Simulation summary

r²SCAN on HSE06 geometries predicts that substitutional Hf on the Al site (Hf_Al) in alpha-alumina (charge 0, spin 1/2, about C3 symmetry, nucleus: O with 3 Al at 1.84 to 2.00 Å and 1 Hf at 2.17 Å, 2.17 Å from the atom with the most spin, mean of 3 alike) (remark: in a test radical the isotropic part was over 25% off the all-electron value) has an isotropic part of the ¹⁷O hyperfine tensor of -17.9 MHz and a ¹⁷O dipolar hyperfine coupling T (A∥ = a_iso + 2T) of -2.63 MHz.

DD-PBE0 on HSE06 geometries gives the Sn–vacancy complex (Sn_Si–V_O) in alpha-quartz silica [P3₂21, trigonal] (charge -1, spin 1/2, about C1 symmetry, nucleus: O with 2 Si at 1.60 to 1.64 Å, 3.5 Å from the atom with the most spin) an isotropic part of the ¹⁷O hyperfine tensor of -30.5 MHz, a ¹⁷O dipolar hyperfine coupling T (A∥ = a_iso + 2T) of -2.11 MHz, a ¹⁷O quadrupolar coupling constant CQ of -5.51 MHz and a ∫(ρ↑ − ρ↓) dV over the atom's Voronoi cell of 0.013 electrons.

r²SCAN on HSE06 geometries gives La on Hf's site next to a vacancy of O in monoclinic HfO2 [P21/c] (charge +2, spin 1/2, on the O site with 3 Hf at a mean 2.08 Å, about C1 symmetry, nucleus: O with 3 Hf at 2.13 to 2.59 Å and 1 O at 2.39 Å, with the most spin) (remark: in a test radical the isotropic part was over 25% off the all-electron value) an isotropic part of the ¹⁷O hyperfine tensor of -83.4 MHz and a ¹⁷O dipolar hyperfine coupling T (A∥ = a_iso + 2T) of -97.7 MHz.

PBEsol on HSE06 geometries gives substitutional C on the O site (C_O) in ordered Hf₀.₅Zr₀.₅O₂ [Pc, monoclinic] (polar orthorhombic phase, Hf and Zr in alternate (001) planes, charge +1, spin 1/2, on the O site with 2 Hf and 2 Zr at a mean 2.19 Å, about C1 symmetry, nucleus: O with 2 Zr at 2.04 to 2.18 Å and 1 Hf at 2.10 Å, 2.72 Å from the atom with the most spin) (remark: this charge is never the stable one) an isotropic part of the ¹⁷O hyperfine tensor of -7.62 MHz, a ¹⁷O dipolar hyperfine coupling T (A∥ = a_iso + 2T) of -5.30 MHz, a ¹⁷O quadrupolar coupling constant CQ of 1.08 MHz and a ∫(ρ↑ − ρ↓) dV over the atom's Voronoi cell of 0.039 electrons.

DD-PBE0 on HSE06 geometries gives the Ga–Zn complex (Ga_Zn–Zn_Ga) in IGZO (InGaZnO₄) [P2/m, monoclinic] (Ga and Zn ordered in rows, charge +1, spin 1/2, about C1 symmetry, nucleus: O with 1 Ga at 1.95 Å and 2 Zn at 2.04 to 2.07 Å, with the most spin) an isotropic part of the ¹⁷O hyperfine tensor of -50.4 MHz, a ¹⁷O dipolar hyperfine coupling T (A∥ = a_iso + 2T) of -116 MHz, a ¹⁷O quadrupolar coupling constant CQ of -11.8 MHz and a ∫(ρ↑ − ρ↓) dV over the atom's Voronoi cell of 0.752 electrons.

HSE06 gives substitutional Mg on the Sn site (Mg_Sn) in rutile tin dioxide (charge +1, spin 3/2, about Cs symmetry, nucleus: O with 2 Sn at 2.16 to 2.18 Å and 1 Mg at 2.22 Å, with the most spin, mean of 3 alike) (remark: a lower, rearranged state exists; the ground state is unsure) an isotropic part of the ¹⁷O hyperfine tensor of -17.1 MHz, a ¹⁷O dipolar hyperfine coupling T (A∥ = a_iso + 2T) of -44.3 MHz, a ¹⁷O quadrupolar coupling constant CQ of -14.1 MHz, an EFG asymmetry parameter η of 0.27, a ∫(ρ↑ − ρ↓) dV over the atom's Voronoi cell of 0.923 electrons and a s contribution to the site's PAW-sphere spin magnetisation of 0.013 electrons.

r²SCAN on HSE06 geometries predicts that substitutional Al on the In site (Al_In) in cubic indium oxide (charge +1, spin 1/2, on the In site with 6 O at a mean 2.19 Å, about C2 symmetry, nucleus: O with 1 Al at 1.93 Å and 2 In at 2.33 to 2.34 Å, with the most spin, mean of 2 alike) (remark: in a test radical the isotropic part was over 25% off the all-electron value) has an isotropic part of the ¹⁷O hyperfine tensor of -81.3 MHz and a ¹⁷O dipolar hyperfine coupling T (A∥ = a_iso + 2T) of -70.9 MHz.

HSE06 predicts that Fe on Zn's site in wurtzite ZnO [P63mc] (charge +1, spin 5/2, about C3v symmetry, nucleus: O with 4 Zn at 1.96 to 2.00 Å, 3.21 Å from the atom with the most spin) has an isotropic part of the ¹⁷O hyperfine tensor of 0.49 MHz, a ¹⁷O dipolar hyperfine coupling T (A∥ = a_iso + 2T) of -0.27 MHz, a ¹⁷O quadrupolar coupling constant CQ of 0.19 MHz, an EFG asymmetry parameter η of 0.00, a ∫(ρ↑ − ρ↓) dV over the atom's Voronoi cell of -0.001 electrons and a net p-electron spin within the atom's projector augmented-wave sphere of -0.001 electrons.

DD-PBE0 on HSE06 geometries gives substitutional Fe on the Ti site (Fe_Ti) in rutile (titanium dioxide) (charge +2, spin 2, about Cs symmetry, nucleus: O with 1 Fe at 1.90 Å and 2 Ti at 1.95 to 2.00 Å, 1.9 Å from the atom with the most spin, mean of 2 alike) an isotropic part of the ¹⁷O hyperfine tensor of -1.96 MHz, a ¹⁷O dipolar hyperfine coupling T (A∥ = a_iso + 2T) of 3.07 MHz, a ¹⁷O quadrupolar coupling constant CQ of -4.24 MHz and a ∫(ρ↑ − ρ↓) dV over the atom's Voronoi cell of 0.067 electrons.

DD-PBE0 on HSE06 geometries predicts that interstitial H in Si2N2O [Cmc21] (charge 0, spin 1/2, about Cs symmetry, nucleus: O with 2 Si at 1.62 Å, 2.34 Å from the atom with the most spin) (remark: this charge is never the stable one) has an isotropic part of the ¹⁷O hyperfine tensor of -22.7 MHz, a ¹⁷O dipolar hyperfine coupling T (A∥ = a_iso + 2T) of -5.28 MHz, a ¹⁷O quadrupolar coupling constant CQ of -5.46 MHz and a ∫(ρ↑ − ρ↓) dV over the atom's Voronoi cell of 0.029 electrons.

HSE06 gives N on O's site in cubic Y2O3 [Ia-3] (charge +3, spin 1, about C1 symmetry, nucleus: O with 1 N at 1.26 Å and 3 Y at 2.38 to 2.65 Å, 1.26 Å from the atom with the most spin) (remark: this charge is never the stable one) an isotropic part of the ¹⁷O hyperfine tensor of -23.8 MHz, a ¹⁷O dipolar hyperfine coupling T (A∥ = a_iso + 2T) of 24.0 MHz, a ¹⁷O quadrupolar coupling constant CQ of -7.83 MHz, an EFG asymmetry parameter η of 0.03, a ∫(ρ↑ − ρ↓) dV over the atom's Voronoi cell of 0.528 electrons and a s contribution to the site's PAW-sphere spin magnetisation of 0.008 electrons.

r²SCAN on HSE06 geometries gives a Ti-site vacancy (V_Ti) in tetragonal strontium titanate (charge -3, spin 1/2, about C1 symmetry, nucleus: O with 2 Ti at 1.97 to 2.07 Å and 3 Sr at 2.70 to 2.80 Å, 2.33 Å from the atom with the most spin) (remark: this charge is never the stable one; some of the distortion may be the host's own; in a test radical the isotropic part was over 25% off the all-electron value) an isotropic part of the ¹⁷O hyperfine tensor of -60.5 MHz and a ¹⁷O dipolar hyperfine coupling T (A∥ = a_iso + 2T) of -46.6 MHz.